Task: estimate the WC result for O substituting for N (next to 1 Ga and 3 In) in InGaN2 (R3m) (1 in 14) (remark: doubtful: it includes the strain energy of another functional's geometry).
Answer: ΔE_sub -2.0 eV